{"formula": "Si₅C₃Ge₂", "sg": "I4̄m2, No. 119", "case": "+3.6% axial strain in the [001] direction", "xc": "DFT-PBE", "computed energy band gap [eV]": 0.0}